Simulation summary

* Li2BaCoO4 in I-42m: r²SCAN+U Co magnetic moment 3.01 μ_B, O magnetic moment 0.37 μ_B